Computed values

W3AlMo2N6 (#8) by optB88-vdW => DOS near EF (about ±0.4 eV) 0.323 states/eV per atom